PBE+SOC predicts that Sn3Si2C3 (space group Pm) has a DOS within ~0.2 eV of E_F of 0.055 states/eV per atom. rev-vdW-DF2 gives trigonal GaBNAs (space group P3m1) (at 1.5 GPa) a DOS within ~0.2 eV of E_F of 0.211 states/eV per atom.